r²SCAN+rVV10 gives monoclinic Ba₂Ag₂ThTe₅ (space group C2/m) a mass per unit volume of 6.65 g/cm3, an E_compound − E_competing phases of -13 meV per atom and an E_coh per atom of 4.27 eV per atom. r2SCAN meta-GGA gives trigonal MoAlSi (space group P3₂12) an E_form of -0.41 eV per atom. r2SCAN meta-GGA predicts that glaserite-type thallium(I) molybdate has a theoretical direct band gap of 3.60 eV. HSEsol gives tetragonal LiSrCuGeSe₄ (space group I4̄) a total magnetic moment per atom of 0.00 μB/atom.